Relaxed structures from a DFT study of Sc on Ga's site in GaAs (F-43m)

They can include metastable forms, forms that only their symmetry keeps from distorting, and reference structures, such as a clean host or a free molecule. Many lattices were held, and may come from another functional. Learned potentials proposed many of the starting structures, and made any amorphous part.

A supercell with the defect (108 As, 107 Ga and 1 Sc atoms), relaxed in r2SCAN:
216
Lattice="0 0 -17.0037 17.0042 0 0 0 -17.0043 0" pbc="T T T"
Ga 2.868 -14.139 -17.001
Ga 5.682 -5.681 -17
Ga 14.137 -2.865 -16.999
Sc 0.007 -0.01 -16.995
Ga 5.671 -0.002 -17.002
Ga 11.336 -0.001 -17.002
As 7.086 -15.587 -15.586
As 12.753 -15.587 -15.586
As 9.918 -12.752 -15.586
As 15.586 -12.751 -15.587
As 4.274 -12.73 -15.584
As 1.416 -9.918 -15.587
As 7.09 -9.914 -15.584
As 12.752 -9.918 -15.586
As 4.252 -7.087 -15.586
As 9.914 -7.09 -15.584
As 15.587 -7.086 -15.587
As 1.417 -4.252 -15.586
As 7.086 -4.252 -15.585
As 12.73 -4.273 -15.583
As 4.252 -1.418 -15.586
As 9.918 -1.417 -15.586
As 1.498 -15.501 -15.508
As 15.504 -1.5 -15.503
Ga 5.673 -14.169 -14.168
Ga 11.335 -14.17 -14.17
Ga 2.835 -11.331 -14.169
Ga 8.503 -11.336 -14.168
Ga 14.169 -11.335 -14.17
Ga 0 -8.502 -14.168
Ga 5.669 -8.502 -14.167
Ga 11.336 -8.503 -14.168
Ga 2.835 -5.67 -14.169
Ga 8.502 -5.668 -14.167
Ga 14.17 -5.672 -14.168
Ga 5.669 -2.834 -14.168
Ga 11.332 -2.835 -14.167
Ga 8.503 0 -14.167
Ga 2.865 -16.996 -14.141
Ga 0.005 -14.136 -14.139
Ga 16.999 -2.866 -14.136
Ga 14.141 -0.004 -14.137
As 9.918 -15.586 -12.751
As 15.588 -15.585 -12.751
As 7.086 -12.752 -12.751
As 12.753 -12.753 -12.753
As 4.253 -9.918 -12.751
As 9.919 -9.919 -12.752
As 15.585 -9.917 -12.752
As 1.418 -7.086 -12.752
As 7.085 -7.085 -12.752
As 12.752 -7.085 -12.752
As 4.251 -4.251 -12.752
As 9.918 -4.252 -12.751
As 1.418 -1.416 -12.752
As 7.087 -1.418 -12.751
As 4.274 -15.585 -12.73
As 1.42 -12.729 -12.73
As 15.584 -4.274 -12.729
As 12.731 -1.419 -12.731
Ga 2.836 -14.17 -11.332
Ga 8.503 -14.169 -11.335
Ga 14.169 -14.17 -11.335
Ga 5.669 -11.336 -11.335
Ga 11.336 -11.336 -11.335
Ga 17.001 -11.323 -11.323
Ga 2.836 -8.502 -11.335
Ga 8.503 -8.502 -11.335
Ga 14.168 -8.502 -11.335
Ga 0.002 -5.681 -11.322
Ga 5.669 -5.669 -11.335
Ga 11.336 -5.668 -11.335
Ga 2.835 -2.834 -11.335
Ga 8.502 -2.836 -11.334
Ga 14.169 -2.835 -11.332
Ga 0 0 -11.334
Ga 5.682 -0.002 -11.322
Ga 11.324 0.001 -11.322
As 1.416 -15.587 -9.918
As 7.09 -15.585 -9.914
As 12.751 -15.586 -9.918
As 4.252 -12.751 -9.918
As 9.919 -12.752 -9.919
As 15.585 -12.752 -9.918
As 1.419 -9.914 -9.915
As 7.085 -9.919 -9.919
As 12.752 -9.919 -9.919
As 4.252 -7.085 -9.919
As 9.919 -7.085 -9.919
As 15.584 -7.09 -9.914
As 1.418 -4.252 -9.918
As 7.085 -4.252 -9.919
As 12.751 -4.252 -9.918
As 4.252 -1.418 -9.917
As 9.914 -1.419 -9.914
As 15.587 -1.417 -9.919
Ga -0.001 -14.169 -8.502
Ga 5.668 -14.168 -8.502
Ga 11.336 -14.169 -8.502
Ga 2.835 -11.336 -8.502
Ga 8.502 -11.336 -8.502
Ga 14.168 -11.336 -8.501
Ga -0.001 -8.503 -8.501
Ga 5.669 -8.502 -8.502
Ga 11.335 -8.502 -8.502
Ga 2.836 -5.669 -8.502
Ga 8.502 -5.669 -8.502
Ga 14.168 -5.669 -8.502
Ga 0 -2.836 -8.502
Ga 5.669 -2.836 -8.502
Ga 11.335 -2.836 -8.501
Ga 2.835 0 -8.502
Ga 8.502 0.001 -8.501
Ga 14.169 0 -8.502
As 4.252 -15.585 -7.087
As 9.915 -15.585 -7.089
As 15.587 -15.587 -7.085
As 1.417 -12.752 -7.087
As 7.085 -12.752 -7.085
As 12.751 -12.752 -7.086
As 4.252 -9.919 -7.085
As 9.919 -9.919 -7.085
As 15.584 -9.915 -7.089
As 1.419 -7.09 -7.09
As 7.085 -7.085 -7.085
As 12.751 -7.085 -7.085
As 4.252 -4.253 -7.086
As 9.919 -4.252 -7.085
As 15.586 -4.253 -7.087
As 1.417 -1.417 -7.086
As 7.089 -1.419 -7.09
As 12.751 -1.418 -7.087
Ga 5.682 -17.001 -5.681
Ga 2.834 -14.169 -5.669
Ga 8.502 -14.168 -5.669
Ga 14.169 -14.17 -5.671
Ga 0.001 -11.325 -5.68
Ga 5.669 -11.336 -5.668
Ga 11.336 -11.336 -5.668
Ga 2.836 -8.502 -5.669
Ga 8.502 -8.502 -5.669
Ga 14.168 -8.503 -5.668
Ga 5.669 -5.669 -5.668
Ga 11.335 -5.669 -5.668
Ga 17.002 -5.681 -5.68
Ga 2.836 -2.835 -5.673
Ga 8.503 -2.836 -5.668
Ga 14.169 -2.835 -5.67
Ga 0.002 0.001 -5.669
Ga 11.324 -0.001 -5.679
As 1.418 -15.586 -4.252
As 7.087 -15.586 -4.252
As 12.732 -15.584 -4.271
As 4.252 -12.753 -4.252
As 9.918 -12.752 -4.252
As 15.585 -12.734 -4.27
As 1.417 -9.917 -4.253
As 7.085 -9.919 -4.252
As 12.751 -9.918 -4.252
As 4.253 -7.086 -4.253
As 9.918 -7.085 -4.252
As 15.585 -7.086 -4.253
As 1.421 -4.273 -4.273
As 7.086 -4.252 -4.253
As 12.752 -4.251 -4.252
As 4.275 -1.42 -4.275
As 9.917 -1.418 -4.252
As 15.586 -1.417 -4.254
Ga 14.142 -16.998 -2.864
Ga 16.999 -14.142 -2.861
Ga 0.005 -2.865 -2.866
Ga 2.868 -0.004 -2.866
Ga 5.67 -14.17 -2.834
Ga 11.332 -14.169 -2.834
Ga 2.835 -11.334 -2.836
Ga 8.502 -11.336 -2.836
Ga 14.169 -11.333 -2.835
Ga -0.001 -8.502 -2.836
Ga 5.669 -8.502 -2.836
Ga 11.335 -8.502 -2.836
Ga 2.836 -5.672 -2.835
Ga 8.502 -5.669 -2.836
Ga 14.169 -5.669 -2.835
Ga 5.673 -2.835 -2.835
Ga 11.334 -2.835 -2.834
Ga 8.502 0 -2.834
As 15.512 -15.513 -1.492
As 1.499 -1.497 -1.502
As 4.255 -15.588 -1.418
As 9.918 -15.588 -1.416
As 1.419 -12.751 -1.419
As 7.087 -12.752 -1.418
As 12.734 -12.734 -1.42
As 4.252 -9.917 -1.419
As 9.915 -9.915 -1.419
As 15.587 -9.918 -1.418
As 1.417 -7.085 -1.418
As 7.09 -7.09 -1.419
As 12.751 -7.086 -1.419
As 4.275 -4.275 -1.419
As 9.917 -4.253 -1.418
As 15.585 -4.252 -1.418
As 7.086 -1.418 -1.417
As 12.751 -1.417 -1.419
Ga 8.502 -14.169 0.001
Ga 14.142 -14.143 -0.007
Ga 0 -11.335 -0.001
Ga 5.681 -11.323 -0.002
Ga 11.325 -11.325 0.001
Ga 2.836 -8.502 0
Ga 8.503 -8.503 0
Ga 14.168 -8.502 -0.001
Ga 0 -5.669 0
Ga 11.323 -5.682 -0.002
Ga 2.865 -2.866 -0.007
Ga 8.503 -2.837 0.001
